DFT results

formula & system & functional & remark & result \\
\hline
a-SiO2 with a surface OH coverage of 4.1 per nm² & reaction O-H* + WF6 → O-WF5* + HF at a full inhibitor layer of (dimethylamino)trimethylsilane (bound by SiMe3(NMe2) + H* → SiC3H9* + C2H7N; 2.8 per nm²), less one molecule per cell,, supercell area 1.45 nm², p_gas = 10 Pa & transition-state theory on rev-vdW-DF2//r²SCAN+rVV10 & not checked against measurements; one patch of a glass that a learned potential made; the slab has a lower form; with estimated vibrations & log10 of the net rate per site in s⁻¹, ignoring competing reactions (250 °C) -8.0; log10 of the net rate per site in s⁻¹, ignoring competing reactions (400 °C) -6.2; log10 of the net rate per site in s⁻¹, ignoring competing reactions (550 °C) -5.1 \\
amorphous HfO2 with 6.7 OH per nm² & reaction HfCl4 → HfCl3* + Cl* at a full inhibitor layer of trimethoxy(propyl)silane (bound by Si(nPr)(OMe)3 + H* → SiC5H13O2* + CH4O; 2.5 per nm²), 1.19 nm² cell, gas at 10 Pa & transition-state theory on optB88-vdW//r²SCAN+rVV10 & not checked against measurements; from a constrained structure, not a true saddle; in the adsorbed product the ligand only bridges to the surface; one patch of a glass that a learned potential made; the product can fall back, so it assumes a further step that takes 1 s; the top may be a constrained point on the way into the layer; with estimated vibrations & log10 of the net rate per site in s⁻¹, ignoring competing reactions (150 °C) 1.2; log10 of the net rate per site in s⁻¹, ignoring competing reactions (250 °C) -1.5; log10 of the net rate per site in s⁻¹, ignoring competing reactions (350 °C) -3.4 \\
NH2/NH-terminated amorphous Si3N4 (4.3 NH2/nm², 4.3 NH/nm²) & reaction [C5H7O2]* + Hf(NO3)4 → NO3* + [C5H7O2]Hf(NO3)3 at a full inhibitor layer of acetylacetone (enol) (bound by Hacac + NH2* → C5H7O2* + NH3; 3.4 per nm²), less one molecule per cell,, supercell area 1.16 nm², p_gas = 10 Pa & transition-state theory on rev-vdW-DF2//r²SCAN+rVV10 & not checked against measurements; from a constrained structure, not a true saddle; its edge-sharing tetrahedra may be unusually reactive; one patch of a glass that a learned potential made; the separated products may be too high; the slab has a lower form; with estimated vibrations & log10 of the net rate per site in s⁻¹, ignoring competing reactions (150 °C) -21.1; log10 of the net rate per site in s⁻¹, ignoring competing reactions (250 °C) -17.2; log10 of the net rate per site in s⁻¹, ignoring competing reactions (350 °C) -15.1 \\
bare (110) face of tungsten & reaction MeSH → CH3S* + H* (by C-H scission; MeSH = methanethiol), supercell area 1.13 nm², p_gas = 10 Pa & transition-state theory on optB88-vdW//r²SCAN+rVV10 & r2SCAN+rVV10 missed its lab check on sticking probabilities; assumes that the H is carried off; with estimated vibrations & log10 of the net rate per site in s⁻¹, ignoring competing reactions (150 °C) 4.1; log10 of the net rate per site in s⁻¹, ignoring competing reactions (250 °C) 4.5; log10 of the net rate per site in s⁻¹, ignoring competing reactions (350 °C) 4.5; log10 of the net rate per site in s⁻¹, ignoring competing reactions (450 °C) 4.4 \\
bare (0001) face of cobalt & reaction [C6H17N2Si]* + Ru(EtCp)2 → EtCp* + [C6H17N2Si]Ru(EtCp)* (Ru(EtCp)2 = bis(ethylcyclopentadienyl)ruthenium) at a full inhibitor layer of bis(dimethylamino)dimethylsilane (bound by SiMe2(NMe2)2 → SiC6H17N2* + ½ H2; 0.7 per nm²), supercell area 1.47 nm², p_gas = 10 Pa & transition-state theory on rev-vdW-DF2//r²SCAN+rVV10 & not checked against measurements; from a constrained structure, not a true saddle; the product can fall back, so it assumes a further step that takes 1 s; with estimated vibrations & log10 of the net rate per site in s⁻¹, ignoring competing reactions (150 °C) -17.4; log10 of the net rate per site in s⁻¹, ignoring competing reactions (250 °C) -14.6; log10 of the net rate per site in s⁻¹, ignoring competing reactions (350 °C) -14.0 \\
clean (100)-oriented TiN surface & reaction C6H9* + H2O → hexyne + OH* at a full inhibitor layer of 3-hexyne (bound by hexyne → C6H9* + ½ H2; 2.8 per nm²), supercell area 1.78 nm², p_gas = 10 Pa & transition-state theory on r²SCAN+rVV10 & this method missed its lab check on layers' densities and losses; the loss may only thin the layer & log10 of the net rate per site in s⁻¹, ignoring competing reactions (150 °C) 4.3; log10 of the net rate per site in s⁻¹, ignoring competing reactions (250 °C) 4.7; log10 of the net rate per site in s⁻¹, ignoring competing reactions (350 °C) 4.6; log10 of the net rate per site in s⁻¹, ignoring competing reactions (450 °C) 4.5 \\
amorphous Al2O3 with 7.2 OH per nm² & reaction SiMe3Cl → SiMe3* + Cl* (SiMe3Cl = chlorotrimethylsilane), 1.11 nm² cell, gas at 10 Pa & transition-state theory on rev-vdW-DF2//r²SCAN+rVV10 & this method missed its lab check on sticking probabilities; one patch of a glass that a learned potential made; the product can fall back, so it assumes a further step that takes 1 s; the slab has a lower form; with estimated vibrations & log10 of the net rate per site in s⁻¹, ignoring competing reactions (150 °C) -11.6; log10 of the net rate per site in s⁻¹, ignoring competing reactions (250 °C) -12.2; log10 of the net rate per site in s⁻¹, ignoring competing reactions (350 °C) -12.5; log10 of the net rate per site in s⁻¹, ignoring competing reactions (450 °C) -12.8 \\
bare Ru(0001) & reaction CH3O3S* → CH3O2S* + O* at a full inhibitor layer of methanesulfonic acid (bound by MeSO3H → CH3SO3* + ½ H2; 5.7 per nm²), 1.57 nm² cell & transition-state theory on rev-vdW-DF2//r²SCAN+rVV10 & r2SCAN+rVV10 missed its lab check on layers' densities and losses; faster ways of decomposing weren't searched; the product can fall back, so it assumes a further step that takes 1 s; the products may lie far above their lowest places; with estimated vibrations & log10 of the net rate per site in s⁻¹, ignoring competing reactions (150 °C) -14.1; log10 of the net rate per site in s⁻¹, ignoring competing reactions (250 °C) -11.4; log10 of the net rate per site in s⁻¹, ignoring competing reactions (350 °C) -9.6; log10 of the net rate per site in s⁻¹, ignoring competing reactions (450 °C) -8.2 \\
a-TiO2 with a surface OH coverage of 4.1 per nm² & reaction OH* + Hacac → acac* + H2O (Hacac = acetylacetone (enol)), supercell area 1.46 nm², p_gas = 10 Pa & transition-state theory on optB88-vdW//r²SCAN+rVV10 & r2SCAN+rVV10 missed its lab check on sticking probabilities; one patch of a glass that a learned potential made; with estimated vibrations & log10 of the net rate per site in s⁻¹, ignoring competing reactions (150 °C) 3.4; log10 of the net rate per site in s⁻¹, ignoring competing reactions (250 °C) 3.2; log10 of the net rate per site in s⁻¹, ignoring competing reactions (350 °C) 3.0; log10 of the net rate per site in s⁻¹, ignoring competing reactions (450 °C) 2.8 \\
bare (111) face of copper & reaction HfCl4 → HfCl3* + Cl* at a full inhibitor layer of pivalic acid (bound by tBuCOOH → C5H9O2* + ½ H2; 3.4 per nm²), supercell area 1.48 nm², p_gas = 10 Pa & transition-state theory on optB88-vdW//r²SCAN+rVV10 & not checked against measurements; from a constrained structure, not a true saddle; the inhibitors move aside, over an unknown barrier; the top may be a constrained point on the way into the layer; with estimated vibrations & log10 of the net rate per site in s⁻¹, ignoring competing reactions (150 °C) -11.2; log10 of the net rate per site in s⁻¹, ignoring competing reactions (250 °C) -9.2; log10 of the net rate per site in s⁻¹, ignoring competing reactions (350 °C) -7.8 \\